1. 4Ha-niobium diselenide, substitutional tin on the niobium site (SnNb) (site 1 of 3), 1 in 16: r2SCAN+SOC (remark: doubtful: it includes the strain energy of another functional's geometry) ΔE_sub 3.5 eV
2. SnGe2Si7 (P1, #1), neutral silicon vacancy defect (VSi) (site 2 of 7), 30-atom cell: PBEsol (remark: doubtful) computed energy gap between occupied and unoccupied states 0.000 eV
3. L12 Fe3Ni, neutral iron vacancy defect (VFe), 32-atom cell: r²SCAN average outward displacement of the defect's nearest neighbors -0.067 angstrom, largest displacement magnitude among host-lattice atoms 0.128 angstrom
4. Ti2TaW2Mo4 (100) (C2/m, #12), 12.7 Å film: r²SCAN average nearest-neighbor distance 2.649 angstrom, separation of the film's two opposite outermost atomic planes 11.72 angstrom, shortest nearest-neighbor distance 2.498 angstrom
5. Ga2AlBAs4 (11-20) (R3m, #160), 7.7 Å film: BEEF-vdW (remark: doubtful: it includes the strain energy of another functional's geometry) surface energy 0.5 J m⁻²
6. TaMoRu2Ni2Si6 (Cm, #8): r²SCAN density of states within about 0.4 eV of the Fermi energy 0.382 states/eV per atom, enthalpy of mixing ΔH_mix from the R3m end members TaRuNiSi3 and MoRuNiSi3 3.497 meV per atom
7. FeRh4Si2 (R-3m, #166), substitutional zinc on the iron site (ZnFe), 1 in 4: HSE06 density of states within about 0.4 eV of the Fermi energy 0.222 states/eV per atom, spin polarisation of the electronic states near the Fermi level -5.55 %, net μ_spin per cell 13.87 μB, largest single-site spin moment (m_max) 3.616 μB
8. BeZnSi2P4 (I-4, #82), substitutional antimony on the zinc site (SbZn), 1 in 4: r²SCAN ΔE_sub 4.1 eV
9. La5CSe4 (I4, #79), substitutional tellurium on the selenium site (TeSe), 1 in 12: r²SCAN a 9.524 angstrom, c-axis length 6.085 angstrom, mean dopant–neighbour distance over the 6 closest atoms 3.182 angstrom, relative variation of the volume per atom 1.424 %
10. Ag4Cu3Al (R3m, #160), substitutional palladium on the silver site (PdAg) (site 1 of 4), 1 in 16: r2SCAN+SOC (remark: doubtful: it includes the strain energy of another functional's geometry) ΔE_sub -0.5 eV
11. Au2SnSb (R-3m), (11-20) surface, 4.1 Å film: PBEsol density of states within about 0.2 eV of the Fermi energy 0.425 states/eV per atom
12. BeZn3S4 (P-43m, #215), substitutional gallium on the zinc site (GaZn), 1 in 12: SCAN0 computed maximum gap around the Fermi energy 2.632 eV, computed energy gap between occupied and unoccupied states 1.578 eV, net μ_spin per cell 0.992 μB, largest single-site spin moment (m_max) 0.343 μB
13. ZrTiAg, thin (100)-oriented layer, about 9 Å thick, with Cu for the outermost Ag: LDA work function Φ 3.3 eV
14. orthorhombic beryllium silicon nitride (Pna21, #33): LDA computed energy band gap 5.0 eV
15. Y3AuAl3Si2 (P31m, #157): r²SCAN density of states within about 0.4 eV of the Fermi energy 0.422 states/eV per atom
16. CuC2NH2Br (P-1, #2), isolated sheet, 2 layers: r2SCAN+D3(BJ) valence band maximum below the vacuum level 4.6 eV
17. MgZr2Al (P4/mmm, #123): PBEsol density of states within about 0.4 eV of the Fermi energy 0.753 states/eV per atom
18. mercuric bromide (P-3m1, #164), isolated sheet, 2 layers: HSE06+D3 computed smallest direct gap 2.956 eV; vs experiment: bulk HgBr2 (Cmc21): band gap 3.6 eV
19. Ta7Ir (Pm-3, #200), neutral tantalum-on-iridium antisite defect (TaIr), 32-atom cell: HSE06 density of states within about 0.4 eV of the Fermi energy 0.689 states/eV per atom
20. Pd2AuIn2 (P4/mbm), (100) surface, 7.4 Å film: PBEsol surface energy 1.3 J m⁻²
21. cesium lead bromide (Cmcm, #63), substitutional chlorine on the bromine site (ClBr) (4-fold site), 1 in 18: r2SCAN-L (remark: doubtful: it includes the strain energy of another functional's geometry) ΔE_sub -0.3 eV
22. KAuSe (100) (Cmcm, #63), 9.7 Å film: LDA computed energy band gap 1.5 eV
23. Ca2PdIn8 (P4/mmm): PET-MAD-S 1.6 (machine-learned potential) elastic stiffness constant C44 25.72 GPa, VRH Poisson's ratio 0.276
24. Hf3Zr2ScCoBi2 (Ama2, #40): r²SCAN volume 22 Å3/atom